We ran HSE06 on Li2FeAsO7C (P2_1/m) and found that its calculated band gap is 3.65 eV.
When Mg2P2Se6 (C2/m) is calculated with HSE06, the calculated band gap is 2.89 eV.